Simulation summary

Calculations on V_O with added F near the a-HfO₂/a-InGa₃Zn₂O₈ interface (distance from interface 2 into the amorphous HfO₂: 0.1 Å) with HSE06 hybrid DFT (remark: one site in one model; the defect moves or rebonds away from this site; a lower structure may be missing; not checked against measurements) yield a binding energy (positive if bound) relative to interstitial F 4.0 Å into the amorphous HfO2 (Fermi level at the VBM of amorphous InGa3Zn2O8) of 0.17 eV.